Pr$_{5}$Si$_{4}$ in P4$_{1}$2$_{1}$2 by r2SCAN (remark: 4f moments left out) => magnetization M 0.22 μ_B/atom
SrZnH$_{4}$ in I4$_{1}$/a, (001) surface plane by r2SCAN => surface energy γ 0.40 J m⁻²
Ba$_{2}$PdGa$_{7}$ in P4mm by r2SCAN => magnetization M 0.00 μ_B/atom
Sc$_{2}$RhIn in P4/mmm by r2SCAN => magnetization M 0.00 μ_B/atom
Mg30FeSnO32 in P4/mmm, No. 123 by Boltzmann equation in r²SCAN+U (remark: without scattering by spins) => maximum-to-minimum directional phonon thermal conductivity ratio at 300 K from r²SCAN+U 1.2, smallest principal value of the r2SCAN+U lattice thermal conductivity tensor at 300 K 8.54 W/m·K, κ$_{l}$,avg (300 K, phonon BTE, r2SCAN+U) 9.10 W/m·K
Mg$_{2}$CoTa$_{2}$O$_{8}$ in C2/c by r2SCAN => V/N 11.0 Å3/atom
AlSiCN in P3m1 by an optimally tuned hybrid (PBE-based) => calculated difference between the minimum direct gap and the fundamental gap with the optimally tuned hybrid functional 0.95 eV, tuned short-range Fock exchange fraction α 25.9 %, ⟨r²⟩ − ⟨r⟩² of the Wannier function used for tuning 1.86 Å²
Rb$_{2}$Zn$_{2}$O$_{3}$ in P2$_{1}$/c by DD-r²SCANH with spin-orbit coupling => calculated band gap E$_{g}$ 4.28 eV